Computed values

At the PBE level, a sheet of Bi2Sb4Se3Te6 (+2% biaxial strain in its plane) shows a mean NN distance of 3.021 angstrom, a z_max − z_min of the atomic positions of 7.093 angstrom, a distance from selenium to the closest atom in its first coordination shell of 3.062 angstrom and a longest Se bond length in the first coordination shell of 3.121 angstrom.
At the PBE level, Fe2Co4InSb [R-3m] (+6.75% shear, axes [11-20] and [1-100]) shows a mean NN distance of 2.508 angstrom, a distance from iron to the closest atom in its first coordination shell of 2.473 angstrom and a longest Fe bond length in the first coordination shell of 3.086 angstrom.
At the PBEsol level, ZrHfSiGe [Pmmm] (in the ZrTiSiGe lattice) shows a mean NN distance of 2.688 angstrom and a mean distance d_avg of the 12 nearest atoms from the Hf site of 2.875 angstrom.
According to PBE, Ga5P4As [I-4m2] (in the In5P4As lattice) has a mean NN distance of 2.593 angstrom and a mean distance d_avg of the 4 nearest atoms from the Ga site of 2.600 angstrom.
According to LDA, W3Re [R-3m] (in the W3Mn lattice) has a mean NN distance of 2.641 angstrom and a mean distance d_avg of the 8 nearest atoms from the Re site of 2.647 angstrom.
At the PBE level, CoNiSi2Sb2 [R3m] (in the CoNiSi2As2 lattice) shows a mean NN distance of 2.359 angstrom and a mean distance d_avg of the 10 nearest atoms from the Sb site of 2.669 angstrom.
At the PBEsol level, YRuB [P-62m] (on the lattice of ScRuB) shows a mean NN distance of 2.383 angstrom and a mean distance d_avg of the 11 nearest atoms from the Y site of 2.651 angstrom.
At the r2SCAN+D3(BJ) level, H [Cmmm] (+2.25% shear strain between [010] and [100]) shows a mean NN distance of 0.741 angstrom, a distance from hydrogen to the closest atom in its first coordination shell of 0.741 angstrom and a longest H bond length in the first coordination shell of 0.741 angstrom.
At the PBE level, CsBiF6 [R-3] (+1% biaxial strain in the (0001) plane, other dimensions held) shows a mean NN distance of 2.189 angstrom, a distance from fluorine to the closest atom in its first coordination shell of 2.041 angstrom and a longest F bond length in the first coordination shell of 2.041 angstrom.
At the rev-vdW-DF2 level, V2WMoTe8 [P3m1] (ε_biax = +1% in the (0001) plane, all other strains zero) shows a mean NN distance of 2.726 angstrom, a distance from tungsten to the closest atom in its first coordination shell of 2.747 angstrom and a longest W bond length in the first coordination shell of 2.749 angstrom.
According to PBEsol, BaCa3O4 [C2/m] (ε_biax = -2.25% in the (010) plane, all other strains zero) has a mean NN distance of 2.344 angstrom, a distance from barium to the closest atom in its first coordination shell of 2.568 angstrom and a longest Ba bond length in the first coordination shell of 2.613 angstrom.
At the PBE level, Li8HfO6 [R-3] (ε_biax = +2% in the (0001) plane, all other strains zero) shows a mean NN distance of 1.976 angstrom, a distance from oxygen to the closest atom in its first coordination shell of 1.935 angstrom and a longest O bond length in the first coordination shell of 2.149 angstrom.
At the PBEsol level, a two-dimensional (2D) nanosheet of SiV2MoO10 (uniaxial ΔL/L0 = +1.5% along the in-plane direction orthogonal to a shortest lattice vector) shows a mean NN distance of 1.668 angstrom, a z_max − z_min of the atomic positions of 5.989 angstrom, a distance from silicon to the closest atom in its first coordination shell of 1.659 angstrom, a longest Si bond length in the first coordination shell of 1.660 angstrom and a lateral strain ε_lat (in-plane) of 0.196 %.
At the PBEsol level, Ge2TiO6 [I4/mmm] (in the Hf2TiO6 lattice) shows a mean NN distance of 2.141 angstrom and a mean distance d_avg of the 8 nearest atoms from the Ge site of 2.142 angstrom.
At the r2SCAN level, Y3Au4 [R-3] (in the Y3Pd4 lattice) shows a mean NN distance of 2.844 angstrom and an average distance from the Au site to its first coordination shell of 3.069 angstrom.
At the PBEsol level, Li2PNO2 [Cmc21] (ε_biax = +3% in the (010) plane, all other strains zero) shows a mean NN distance of 1.716 angstrom, a distance from phosphorus to the closest atom in its first coordination shell of 1.565 angstrom and a longest P bond length in the first coordination shell of 1.652 angstrom.
According to PBEsol, BaPdNiAs2 [I-4m2] (ε_biax = +1% in the (110) plane, all other strains zero) has a mean NN distance of 2.644 angstrom, a distance from arsenic to the closest atom in its first coordination shell of 2.443 angstrom and a longest As bond length in the first coordination shell of 2.443 angstrom.
According to PBEsol, Hg3S2Se [P3m1] (in the Cd3S2Se lattice) has a mean NN distance of 2.541 angstrom and a mean distance d_avg of the 4 nearest atoms from the Hg site of 2.564 angstrom.
At the PBE+D3(BJ) level, Sb2Se2Te [R3m] (in the Ga2Se2Te lattice) shows a mean NN distance of 2.804 angstrom and a mean distance d_avg of the 6 nearest atoms from the Sb site of 2.827 angstrom.
At the PBEsol level, a two-dimensional (2D) nanosheet of CoCl2 (remark: doubtful: the cells may be in different spin or electronic states, so their differences needn't come from the stated change) shows a mean NN distance of 2.381 angstrom, a z_max − z_min of the atomic positions of 2.692 angstrom, a unit cell dimension a of 3.403 angstrom and a mean distance d_avg of the 6 nearest atoms from the Co site of 2.381 angstrom.
At the PBE+D3(BJ) level, CdCuO2 [P21/m] (in the CdSnO2 lattice) shows a mean NN distance of 1.954 angstrom and a mean distance d_avg of the 4 nearest atoms from the Cu site of 1.885 angstrom.
According to LDA, Pt8Ge3Si5 [Pm] (+1.5% shear, axes [010] and [100]) has a mean NN distance of 2.417 angstrom, a distance from germanium to the closest atom in its first coordination shell of 2.478 angstrom and a longest Ge bond length in the first coordination shell of 2.931 angstrom.
At the r2SCAN level, Ga8P3As3Sb2 [Pm] (+1.8% shear, axes [001] and [010]) shows a mean NN distance of 2.422 angstrom, a distance from antimony to the closest atom in its first coordination shell of 2.562 angstrom and a longest Sb bond length in the first coordination shell of 2.622 angstrom.
At the PBEsol level, a two-dimensional (2D) nanosheet of GeSb2Te4 (biaxial in-plane strain ε = +3%) shows a mean NN distance of 2.981 angstrom, a z_max − z_min of the atomic positions of 10.64 angstrom, a distance from germanium to the closest atom in its first coordination shell of 2.839 angstrom and a longest Ge bond length in the first coordination shell of 2.839 angstrom.